Simulation summary

We ran r2SCAN meta-GGA on Sr3Ag4Sn4 (Immm) and found that its net moment is 0.00 μB per atom.
We ran r²SCANh on NaBa16Cu15O24 (Cm) and found that its net moment is 0.00 μB per atom.
We ran r2SCAN meta-GGA on SrMgCu10 (Pmmm) and found that its net moment is 0.00 μB per atom.
When Zr2Cu2Si3 (P4/nmm) is calculated with r2SCAN meta-GGA, the net moment is 0.00 μB per atom.
When Na4TiO4 (Cmcm) is calculated with r2SCAN meta-GGA, the net moment is 0.00 μB per atom.
We ran r²SCAN+rVV10 on CdAs2 (P2_1/c) and found that its net moment is 0.00 μB per atom.
When MnFe14Ge (Cmmm) is calculated with r2SCAN meta-GGA, the net moment is 2.46 μB per atom.
When LaAu3Si2 (C2/m) is calculated with r²SCAN+rVV10, the net moment is 0.00 μB per atom.